DFT results

Q: What does PET-OMAD-S+D3(BJ) (machine-learned potential) give for Cs$_2$PbCd$_2$Se$_4$ (#12)?
A: The shear modulus (Hill average) is 16.38 GPa, the Young's modulus (Hill average) is 41.55 GPa, the highest zone-centre vibration of the computed cell is 203.2 cm⁻¹, the Poisson's ratio (Hill average) is 0.269, the longitudinal speed of sound in a polycrystal is 2.878 km/s and the transverse speed of sound in a polycrystal is 1.619 km/s.